First-principles data

W3TiSSe7 in P3m1; PBE+D3(BJ); theoretical density 8.290 g cm⁻³; mean distance to the closest neighbouring atom 2.517 Å; a-axis lattice constant 3.297 Å; unit-cell edge length c 25.20 Å; average distance from the Ti site to its 6 nearest neighbors 2.524 Å
HfWC in P3m1; revPBE; near-Fermi-level density of states (DOS, window half-width ≈ 0.2 eV) 0.319 states/eV per atom; mean carrier speed at the Fermi energy 2.225 10⁵ m/s